Computed values

1. m-HfO$_{2}$, complex of Ti incorporated on the Hf sublattice and Zr incorporated on the Hf sublattice: HSE06 hybrid DFT net spin magnetic moment m$_{s}$ at defect charge +1 1 μB, net spin magnetic moment m$_{s}$ at defect charge 0 0 μB, net spin magnetic moment m$_{s}$ at defect charge -1 1 μB, net spin magnetic moment m$_{s}$ at defect charge -2 2 μB